Simulation summary

| Crystal | System | Functional | Remark | Effective phonon energy at charge +1, +1/0 configuration coordinate [meV] | Electron–phonon coupling strength (Huang–Rhys factor) in charge state 0, from the geometry of charge state +1 | Effective phonon energy at charge 0, +1/0 configuration coordinate [meV] |
|---|---|---|---|---|---|---|
| monoclinic hafnium dioxide | substitutional Ag on the Hf site, total magnetization (μB): 0 for q = +1, 1 for q = 0 | HSE06 | one charge is never the lowest (negative U); one vibration describes it poorly; such values missed their lab check | 79 | 48 | 28 |